{"formula": "O diffusion along the Rh(111)/N-terminated WC-type TaN(0001) coincidence interface", "case": "matched at 16:13 surface cells, rotated by 13.9°, TaN strained by 1.5% and 1.5%", "xc": "DFT (PBEsol)", "remark": "the same calculation in r2SCAN missed its lab check; an idealized interface", "activation energy for diffusion along [-101] (including any defect formation energy) [eV]": 2.45, "activation energy for diffusion along [1-21] (including any defect formation energy) [eV]": 2.45, "minimum activation energy over directions, referenced to bulk diffusion [eV]": 0.97, "lowest grain-boundary diffusion activation energy relative to bulk, including the segregation energy [eV]": -0.49}
{"formula": "non-polar orthorhombic (Pbcn) HfO2 with La on 6.25% of the cation sites and compensating vacancies on 1.56% of the O sites, with the dopants filling adjacent cation planes in turn, normal to the polar phase's b axis", "case": "stress-free, Hf30La2O63 cell", "xc": "HSE06 on r²SCAN+rVV10 geometries", "remark": "not checked against measurements", "calculated band-gap energy (counting any defect levels) [eV]": 5.20}
{"formula": "4H-carborundum", "case": "scandium-boron pair (Sc_Si–B_C), 4H polytype, charge -1, spin 1/2, on the hexagonal site of C and the quasi-cubic site of Si, about Cs symmetry, nucleus: B with 3 Si at 1.90 to 1.91 Å and 1 Sc at 2.15 Å, part of the defect and with the most spin", "xc": "r²SCAN on HSE06 geometries", "remark": "in a test radical the isotropic part was over 25% off the all-electron value", "isotropic component of the boron-11 hyperfine interaction [MHz]": 73.9, "axial part b of the boron-11 hyperfine tensor (where A∥ = a + 2b) [MHz]": 37.4}
{"formula": "Al 3-atom cluster supported on TiN(111) with a complete F layer occupying the next layer of N sites", "case": "lowest form found, unreacted with the surface", "xc": "r²SCAN+rVV10", "remark": "this method missed its lab check; the intact adatom is only metastable; rests on an intact structure that is metastable against reacting with the surface; an idealized termination", "average adatom–adatom binding energy per atom of the cluster, isolated-adatom reference (positive = attractive) [eV]": 0.49, "E_detach (one atom to an isolated adatom) [eV]": 1.29}
{"formula": "reactant complex of the gas-phase ligand exchange Ta((CH3)3CN)(N(CH3)2)3 + Al(CH3)2Cl → Ta((CH3)3CN)(N(CH3)2)2Cl + Al(N(CH3)2)(CH3)2", "case": "singlet", "xc": "PBE0-D3(BJ)//ωB97X-D3(BJ)", "remark": "not checked against measurements", "enthalpy at 298 K with respect to the infinitely separated reactants [kJ/mol]": -150.2}
{"formula": "O interstitial near the amorphous HfO2/amorphous InGaZnO4 interface", "case": "1.1 Å into the amorphous InGaZnO4 from interface 1, bonded to 1 Hf + 1 O + 1 Zn at charge +2, bonded to 2 In + 1 Zn at charge -2", "xc": "hybrid DFT (HSE06)", "remark": "one site in one model; the defect moves or rebonds away from this site", "net spin moment, q = 0 [μ_B]": 0.00, "nearest-neighbor distance of the O atom, to Zn, charge state 0 [angstrom]": 2.027, "q_IAO(O), charge state 0 [e]": -0.95}
{"formula": "amorphous In-Ga-O with In:Ga = 2:1", "case": "O atom (bonded to 3 In and 1 Ga at 1.99 to 2.21 Å), defect-free, quenched sample 4", "xc": "DFT (r2SCAN)", "remark": "such values missed their lab check; a learned potential made the glass", "C_Q(¹⁷O) [MHz]": 1.61, "quadrupolar asymmetry parameter ηQ": 0.49}
{"formula": "monoclinic zirconium(IV) oxide", "case": "zirconium-site tin (Sn_Zr), net spin 0 μB at charge 0 and 1 μB at charge -1", "xc": "hybrid DFT (HSE06)", "remark": "one charge is never the lowest (negative U); from an extrapolated curve; such values missed their lab check", "Franck–Condon energy EFC in final charge state -1, from the ground-state geometry of initial charge state 0 [eV]": 0.92, "Huang–Rhys S of the final charge state -1 after a vertical transition at the geometry of charge state 0": 19}
{"formula": "zinc-blende SiGe", "sg": "F-43m", "case": "Pd on Si's site, an ordered alloy, charge +1, spin 1/2, about C3v symmetry, nucleus: Ge with 4 Si at 2.40 to 2.41 Å, 7.96 Å from the atom with the most spin, mean of 3 alike", "xc": "hybrid DFT (HSE06)", "remark": "sensitive to the k-mesh; the isotropic part lacks core polarization", "⁷³Ge A-tensor principal component with the smallest absolute value [MHz]": -2.13, "principal HFCC A(⁷³Ge), intermediate in magnitude [MHz]": -2.24, "largest-magnitude principal value of the ⁷³Ge hyperfine tensor [MHz]": -4.44}
{"formula": "amorphous In2O3", "case": "O atom (of a hydroxyl; neighbours In at 2.17 Å (which has 6 O), In at 2.21 Å (5 O), In at 2.38 Å (6 O); H at 0.971 Å; 0.97 Å from the defect) at interstitial H (charge +1; as a hydroxyl; nearest metals In at 2.7 Å, In at 2.7 Å, In at 2.7 Å, In at 3.2 Å and In at 3.8 Å)", "xc": "r²SCAN with half a core hole", "remark": "such values missed their lab check; a learned potential made the glass; the structure isn't a minimum in HSE06", "O K-edge XANES onset shift (same atom, with defect minus without) [eV]": 2.72, "O K-edge XANES centroid shift (same atom, with defect minus without) [eV]": 1.51}
{"formula": "substitutional Rh on one Al site 2.8 Å below the Al-terminated RuAl(100) surface", "xc": "RPBE on rescaled rev-vdW-DF2 geometries", "remark": "the same calculation in rev-vdW-DF2 missed its lab check on pure metals", "substitutional energy of Rh at the Al site (μ_Rh and μ_Al from the pure solids) [eV]": 1.95, "energy of the impurity at this site relative to the same kind of site 5.8 Å deep (negative means more stable here) [eV]": -0.19}
{"formula": "amorphous mixed oxide of indium, gallium and zinc in the atomic proportions 1:1:2", "case": "Zn atom (neighbours O at 1.89, 1.91, 1.98 and 2.38 Å; nearest metal Ga at 2.79 Å; 2.49 Å from the defect) at an O vacancy (charge +2; the missing O was bonded to 4 Zn; nearest metals Zn at 2.2 Å, Zn at 2.5 Å, Zn at 2.6 Å, Ga at 3.3 Å and Ga at 3.6 Å)", "xc": "DFT (r2SCAN)", "remark": "not checked against measurements; a learned potential made the glass; without the cell's charged background, about 0.2 eV higher per unit of positive charge; with the core hole its sign may differ", "initial-state chemical shift of the Zn 1s binding energy from its mean in the defect-free film [eV]": 0.89, "Zn 1s binding energy shift in the initial-state approximation, relative to the same atom without the defect [eV]": 0.85}
{"formula": "gas-phase dissociative electron attachment e⁻ + Nb(SiMe3)F4 → NbF4⁻ + SiMe3", "xc": "ωB97M-V//ωB97X-D3(BJ)", "remark": "not checked against measurements", "thermochemical reaction threshold ΔE(0 K) [eV]": 0.38}
{"formula": "alpha-aluminum(III) oxide", "case": "lanthanum-gallium pair (La_Al–Ga_Al), in its lowest form at each charge", "xc": "hybrid DFT (HSE06)", "remark": "the supercell may bias an open shell's anisotropy; its two charges lie on unlike sites or axes; not checked against measurements", "defect level E(+1/0) − Ev, hydrostatic strain with ΔV/V₀ = -1.5% [eV]": 0.832, "defect level E(+1/0) − Ev, hydrostatic strain with ΔV/V₀ = +1.5% [eV]": 0.858, "defect level E(+1/0) − Ev, (001) biaxial strain of -2% [eV]": 0.881, "defect level E(+1/0) − Ev, (001) biaxial strain of +2% [eV]": 0.625, "thermodynamic transition level (+1/0) relative to the valence band maximum, uniaxial stress along [100] giving -1% strain, energetically preferred orientation [eV]": 0.876, "thermodynamic transition level (+1/0) relative to the valence band maximum, uniaxial stress along [100] giving +1% strain, energetically preferred orientation [eV]": 0.838}
{"formula": "Si(GeH3)(OH)2-GeH3 + HO2⁻ reaction in aqueous solution (Si–Ge bond oxidation, SiGe cluster model)", "case": "1 further explicit water, etchant at 1 mol/L, multistep oxidation", "xc": "ωB97M-V/SMD//B3LYP-D4", "remark": "this method missed its lab check; with so few waters the separated reactants lie too high, so the etchant seems too reactive", "complexation free energy at 25 °C (reactant complex minus separated reactants) [kJ/mol]": -12.2, "free energy of the Si–O bond-forming transition state TS1 relative to the isolated reactants at 25 °C [kJ/mol]": 17.2, "free energy of the adduct intermediate relative to the isolated reactants at 25 °C [kJ/mol]": -18.1, "relative free energy ΔG of transition state 2 (H transfer accompanying Ge–O formation and rupture of Si–Ge and O–O) at 25 °C with the separated reactants taken as zero [kJ/mol]": -0.4, "Gibbs free energy of the product complex relative to the separated reactants at 25 °C [kJ/mol]": -486.4}
{"formula": "HCl/Ge(100) at a coverage of 1.6 HCl per nm² (starting from the clean p(2×2) buckled-dimer surface)", "case": "recoil ejection of H from the surface, kick along the outward normal to the H atom, which has 1 H-Ge bond to the surface and lies 0.51 Å below the highest atom, 1.28 nm² cell at 0 K", "xc": "DFT (r2SCAN)", "remark": "Bader's method divides the host's own bonds unreliably", "average Bader charge on the bonded Ge neighbours prior to recoil [e]": 0.29}
{"formula": "vacancy on an O site near the interface of SiO2 with polar-face 4H-SiC (structure model 4)", "case": "5.1 Å into the amorphous SiO2 from interface 1, the Si face, (0001), of 4H-SiC against SiO2, total charge 0, reaction: Si-Si + a free H atom → Si• + H-Si, or a bridge of H", "xc": "r²SCAN+rVV10", "remark": "one path at one site in one model; may include a change elsewhere in the stack; not checked against measurements", "barrier height for the reverse reaction [eV]": 2.36}
{"formula": "missing O atom near the interface of amorphous HfO2 with amorphous Al2O3", "case": "0.1 Å into the amorphous Al2O3 from interface 1", "xc": "HISS", "remark": "one site in one model; a metastable level in HSE06; a nearby site is lower; a lower state of another sort isn't counted; the same calculation in HSE06 missed its lab check", "(+1/0) charge transition level above the a-HfO2 VBM [eV]": 4.62}
{"formula": "wurtzite aluminium nitride", "case": "boron-boron pair (B_Al–B_Al), charge -1, spin 1/2, about C1 symmetry, nucleus: Al with 4 N at 1.89 to 1.94 Å, 2.47 Å from the atom with the most spin", "xc": "r²SCAN on HSE06 geometries", "remark": "this charge is never the stable one; the isotropic part lacks core polarization", "isotropic hyperfine parameter a for ²⁷Al [MHz]": -11.2, "²⁷Al dipolar hyperfine coupling b (A∥ = a_iso + 2b) [MHz]": 6.17}
{"formula": "Pd(111) surface carrying 15.3 adsorbed bromine atoms per nm², with no termination before adsorption", "case": "0.79 nm² cell", "xc": "r²SCAN+rVV10", "remark": "a rebuilt layer, which a real surface needn't reach; its electronic state is in doubt; r2SCAN+rVV10's magnetism here may be an artefact", "q_Br from Bader charge analysis, averaged over added Br with 2 Pd in the first coordination shell [e]": -0.25, "mean Br-Pd bond length for added Br bonded to 2 Pd [angstrom]": 2.465}
{"formula": "outward diffusion of H at the Si-terminated hexagonal MoSi2(10-11) surface", "case": "1.4 H atoms/nm², from its most stable site up to 2.15 Å deep to that on the surface, no tunneling", "xc": "r²SCAN+rVV10 + harmonic transition-state theory on rescaled rev-vdW-DF2 geometries and vibrations", "remark": "not checked against measurements; almost no barrier, so only a formal rate", "log10 k (k in s⁻¹) at 200 °C": 13.0, "log10 k (k in s⁻¹) at 300 °C": 13.1, "log10 k (k in s⁻¹) at 400 °C": 13.1}
{"formula": "Al(111) with Mo in a quarter of its top layer", "xc": "DFT (PBEsol)", "remark": "the added element's arrangement is assumed", "workfunction [eV]": 4.23}
{"formula": "bixbyite yttrium sesquioxide", "case": "vacancy-nitrogen pair (V_Y–N_O), charge -3, spin 1/2, on the Y site with 6 O at a mean 2.28 Å, about C1 symmetry, nucleus: Y with 5 O at 2.12 to 2.40 Å and 1 N at 2.31 Å, 2.31 Å from the atom with the most spin", "xc": "PBEsol on HSE06 geometries", "remark": "the isotropic part lacks core polarization", "isotropic part of the ⁸⁹Y hyperfine tensor [MHz]": -0.44, "Y-89 axial HFCC b (A∥ = a_iso + 2b) [MHz]": -1.89}
{"formula": "IGZO", "sg": "R3m", "case": "zinc-site yttrium (Y_Zn), ordered model, charge +1, no free-carrier scattering, averaged over directions", "xc": "HSE06 (partly with r²SCAN force constants) + T-matrix and Boltzmann transport", "remark": "the same calculation in r2SCAN missed its lab check on dopants that give free carriers; the defect's scattering is probably a little low; the real, disordered material conducts heat much less well", "defect concentration nd that lowers κL by 50% at room temperature [cm⁻³]": 9.5e+20}